Computed values

PBEsol predicts that WMoGe2Si2 (Amm2) has a mean atomic volume of 14.1 Å³/atom.

HSE06 gives CsK3Au2Bi2 intermetallic (Pm) a computed band gap of 1.21 eV.